Simulation summary

zinc-blende CdTe in F-43m, Nb on Cd's site by r²SCAN+rVV10 with HSE06 band edges (remark: a charge may not be stable) => no-phonon line energy for electron trapping by the defect in charge state +2 1.41 eV, relaxation energy E_rel (electron capture, initial charge +2) 0.18 eV, ⟨ħω⟩ (e⁻ capture, initial q = +2) 16 meV, HR factor S, lower limit (e⁻ capture, charge state +2) 11.3, classical electron capture barrier for charge state +2 2.06 eV, luminescence band width at 300 K for capture of an electron by the defect with charge +2 0.23 eV
ordered Hf₀.₅Zr₀.₅O₂ in P1̄, Zr-site Pd, atomically ordered alloy by HSE06 (remark: a charge may not be stable) => no-phonon line energy for electron trapping by the defect in charge state -1 3.03 eV, relaxation energy E_rel (electron capture, initial charge -1) 1.95 eV, ⟨ħω⟩ (e⁻ capture, initial q = -1) 44 meV, classical electron capture barrier for charge state -1 0.15 eV, E_em (radiative e⁻ capture, initial charge -1) 1.07 eV, luminescence band width at 300 K for capture of an electron by the defect with charge -1 0.83 eV
tetragonal ordered Mg₀.₅Zn₀.₅Se in P4̄m2, B in an interstitial position, atomically ordered alloy by DD-RSH-CAM (remark: a lower state may be missing; this method missed its lab check on levels) => zero-phonon line for hole capture in charge state 0 2.66 eV, Franck–Condon shift for hole capture at charge 0 1.13 eV, PL band maximum ħω_max for radiative capture of a VBM hole in charge state 0 1.53 eV, free-to-bound emission linewidth at 300 K (hole capture in charge state 0) 0.61 eV
cubic ordered ZnSe₀.₂₅S₀.₇₅ in P4̄3m, Ta in an interstitial position, atomically ordered alloy by r²SCAN with HSE06 band edges (remark: a lower state may be missing) => zero-phonon line for hole capture in charge state +1 2.06 eV, Franck–Condon shift for hole capture at charge +1 0.83 eV, average vibrational quantum for hole capture by a center of charge +1 20 meV, lower limit of the Huang-Rhys parameter for hole capture at q = +1 40.8, crossing-point barrier for nonradiative multiphonon hole capture by the center in charge state +1 0.46 eV, free-to-bound emission linewidth at 300 K (hole capture in charge state +1) 0.50 eV
tetragonal ordered Ga₀.₅Al₀.₅Sb in P4̄m2, P in an interstitial position, atomically ordered alloy by r²SCAN+rVV10 with HSE06 band edges (remark: a lower state may be missing; a charge may not be stable) => no-phonon line energy for electron trapping by the defect in charge state 0 0.57 eV, relaxation energy E_rel (electron capture, initial charge 0) 0.15 eV, ⟨ħω⟩ (e⁻ capture, initial q = 0) 25 meV, HR factor S, lower limit (e⁻ capture, charge state 0) 6.2, classical electron capture barrier for charge state 0 0.29 eV, luminescence band width at 300 K for capture of an electron by the defect with charge 0 0.22 eV
cubic ordered AlSb₀.₇₅As₀.₂₅ in P4̄3m, Al-site Ti, atomically ordered alloy by DD-RSH-CAM (remark: this method missed its lab check on levels) => zero-phonon line for hole capture in charge state -1 0.93 eV, Franck–Condon shift for hole capture at charge -1 0.12 eV, average vibrational quantum for hole capture by a center of charge -1 29 meV, lower limit of the Huang-Rhys parameter for hole capture at q = -1 4.0, crossing-point barrier for nonradiative multiphonon hole capture by the center in charge state -1 1.41 eV, PL band maximum ħω_max for radiative capture of a VBM hole in charge state -1 0.81 eV
rhombohedral Pb₂ZrTiO₆ in R3m, Pb-site Fe, at the 3a Wyckoff position with 9 O nearest neighbours, average distance 2.77 Å by HSE06 (remark: a lower state may be missing; this method missed its lab check on levels) => no-phonon line energy for electron trapping by the defect in charge state +1 2.22 eV, relaxation energy E_rel (electron capture, initial charge +1) 1.52 eV, ⟨ħω⟩ (e⁻ capture, initial q = +1) 73 meV, HR factor S, lower limit (e⁻ capture, charge state +1) 20.8, classical electron capture barrier for charge state +1 0.08 eV
2H-MoTe₂ in P6₃/mmc, Mo-site Li by HSE06 => no-phonon line energy for electron trapping by the defect in charge state 0 0.89 eV, relaxation energy E_rel (electron capture, initial charge 0) 0.10 eV, ⟨ħω⟩ (e⁻ capture, initial q = 0) 18 meV, HR factor S, lower limit (e⁻ capture, charge state 0) 5.7, classical electron capture barrier for charge state 0 1.52 eV, E_em (radiative e⁻ capture, initial charge 0) 0.79 eV
triclinic ordered GeSe₀.₂₅S₀.₇₅ in P1̄, Se-site Si, atomically ordered alloy by DD-RSH-CAM (remark: not converged with the cell's size; a charge may not be stable) => no-phonon line energy for electron trapping by the defect in charge state -1 0.89 eV, relaxation energy E_rel (electron capture, initial charge -1) 0.24 eV, ⟨ħω⟩ (e⁻ capture, initial q = -1) 27 meV, HR factor S, lower limit (e⁻ capture, charge state -1) 8.7, classical electron capture barrier for charge state -1 0.45 eV, E_em (radiative e⁻ capture, initial charge -1) 0.65 eV
monoclinic B₄C in Cm, C-site Cl, at the 2a Wyckoff position with 4 B nearest neighbours, average distance 1.56 Å by DD-RSH-CAM => no-phonon line energy for electron trapping by the defect in charge state +3 2.11 eV, relaxation energy E_rel (electron capture, initial charge +3) 0.20 eV, ⟨ħω⟩ (e⁻ capture, initial q = +3) 80 meV, HR factor S, lower limit (e⁻ capture, charge state +3) 2.5, classical electron capture barrier for charge state +3 4.64 eV, E_em (radiative e⁻ capture, initial charge +3) 1.91 eV
monoclinic ordered Sc₀.₁₂₅Al₀.₈₇₅N in Cm, Sc-site Bi, atomically ordered alloy by r²SCAN with HSE06 band edges => zero-phonon line for hole capture in charge state 0 2.93 eV, Franck–Condon shift for hole capture at charge 0 0.82 eV, average vibrational quantum for hole capture by a center of charge 0 58 meV, lower limit of the Huang-Rhys parameter for hole capture at q = 0 14.0, crossing-point barrier for nonradiative multiphonon hole capture by the center in charge state 0 1.38 eV, free-to-bound emission linewidth at 300 K (hole capture in charge state 0) 0.57 eV
cubic La₂O₃, La-site Ag, Wyckoff position 24d, coordinated by 6 O at an average distance of 2.45 Å by DD-RSH-CAM (remark: a charge may not be stable) => no-phonon line energy for electron trapping by the defect in charge state -1 3.86 eV, relaxation energy E_rel (electron capture, initial charge -1) 1.62 eV, ⟨ħω⟩ (e⁻ capture, initial q = -1) 52 meV, HR factor S, lower limit (e⁻ capture, charge state -1) 31.4, classical electron capture barrier for charge state -1 0.77 eV, E_em (radiative e⁻ capture, initial charge -1) 2.24 eV
cubic ordered AlSb₀.₁₂₅As₀.₈₇₅ in F4̄3m, As-site O, ordered-alloy host, Wyckoff position 24g, coordinated by 4 Al atoms (mean bond length 2.47 Å) by r²SCAN with HSE06 band edges (remark: this method missed its lab check on levels) => zero-phonon line for hole capture in charge state -1 0.92 eV
orthorhombic ordered Mg₀.₅Zn₀.₅O in Pmc2₁, Zn-site Mo, atomically ordered alloy by HSE06 => no-phonon line energy for electron trapping by the defect in charge state +3 2.57 eV, relaxation energy E_rel (electron capture, initial charge +3) 1.07 eV, ⟨ħω⟩ (e⁻ capture, initial q = +3) 84 meV, classical electron capture barrier for charge state +3 0.52 eV, E_em (radiative e⁻ capture, initial charge +3) 1.50 eV, luminescence band width at 300 K for capture of an electron by the defect with charge +3 0.74 eV
zinc-blende ZnS in F4̄3m, S-site Bi by HSE06 (remark: not checked against measurements) => zero-phonon line for hole capture in charge state -1 1.79 eV, Franck–Condon shift for hole capture at charge -1 0.39 eV, average vibrational quantum for hole capture by a center of charge -1 28 meV, lower limit of the Huang-Rhys parameter for hole capture at q = -1 13.8, crossing-point barrier for nonradiative multiphonon hole capture by the center in charge state -1 1.27 eV, PL band maximum ħω_max for radiative capture of a VBM hole in charge state -1 1.41 eV
alpha-GeSe in Pnma, interstitial Ru by DD-RSH-CAM (remark: a lower state may be missing; a charge may not be stable; this method missed its lab check on levels) => zero-phonon line for hole capture in charge state 0 0.66 eV, Franck–Condon shift for hole capture at charge 0 0.29 eV, average vibrational quantum for hole capture by a center of charge 0 16 meV, lower limit of the Huang-Rhys parameter for hole capture at q = 0 17.8, crossing-point barrier for nonradiative multiphonon hole capture by the center in charge state 0 0.11 eV, PL band maximum ħω_max for radiative capture of a VBM hole in charge state 0 0.37 eV